Computed values

With the study of a defect in HSE06 (on r²SCAN's structures), we obtain for H at an interstitial site in thortveitite-type Cd₂V₂O₇ a H_i donor depth below the CBM, calculated with the HSE06 hybrid functional of 1.35 eV and a deepest defect level from the nearest band edge (HSE06) of 1.35 eV.